When an O atom (bonded to 1 In, 1 Ga and 1 Zn; 2.70 Å from the defect) at interstitial H (charge -1; as a hydroxyl; nearest metals Ga at 2.4 Å, In at 2.5 Å, Zn at 2.5 Å, In at 2.8 Å and In at 2.8 Å) in a-InGaZnO4 (cooling rate 270 K/ps) is calculated with r²SCAN (remark: not checked against measurements; a learned potential made the glass; metals trap two of the electrons, and in HSE06 such forms are almost never as stable as charge +1; includes a lasting rearrangement of the glass; without the cell's charged background, about 0.2 eV higher per unit of positive charge; with the core hole its sign may differ), the initial-state contribution to the O 1s binding energy shift from the average over O atoms in the defect-free film is -0.15 eV and the initial-state O 1s core-level binding energy shift relative to the same atom in the defect-free structure is -0.12 eV.